Simulation summary

We ran DFT-HSE06 on Ba1 Ga1 In1 Pd1(11-20) surface [R3m] (film thickness 8.9 Å) and found that its theoretical VBM–CBM gap is 0.0 eV.

When a (001) film of NiCuTe (about 12 Å thick (on the ordered crystal's own axes), with Fe for the outermost Cu) is calculated with MS-PBEl, the theoretical VBM–CBM gap is 0.0 eV.

We ran MS2 on Ba3La3As2PSe3 [Cm] and found that its theoretical VBM–CBM gap is 0.9 eV.

We ran HSEsol on Cd2 Pb1 Se4 Zn1(010) surface [Cm] (film thickness 8.5 Å) and found that its theoretical VBM–CBM gap is 2.1 eV.

We ran PBEsol+D3(BJ) on KClF6 [R-3] and found that its theoretical VBM–CBM gap is 3.3 eV.

We ran HSE12 on Mg4 Nb1 Rh5(110) surface [P4/mmm] (film thickness 8.8 Å) and found that its theoretical VBM–CBM gap is 0.0 eV.

When the (11-20) surface of Ba2Pt6GaAs [R-3m] (13.4 Å film) is calculated with DFT-HSE06, the theoretical VBM–CBM gap is 0.0 eV.

When ordered LaP0.2Sb0.8 [I4/mmm] is calculated with HSEsol, the theoretical VBM–CBM gap is 0.0 eV.

We ran DFT-PBEsol on Pb1 Te1(11-20) surface [P63/mmc] (film thickness 11.2 Å) and found that its theoretical VBM–CBM gap is 0.0 eV. Measurements on bulk Pb1 Te1 (rock-salt, Fm-3m) find a band gap of 0.3 eV.

We ran LAK on a sheet of Br1 Sb1 Te1 [P3m1] (5-layer) and found that its theoretical VBM–CBM gap is 0.0 eV.

We ran r²SCAN+SOC on the (11-20) surface of Sc2HfIr2 [P-3m1] (8.9 Å film) and found that its theoretical VBM–CBM gap is 0.0 eV.

We ran HSE12 on Cd1 Pb2 Se4 Sn1(11-20) surface [R3m] (film thickness 10.5 Å) and found that its theoretical VBM–CBM gap is 1.2 eV.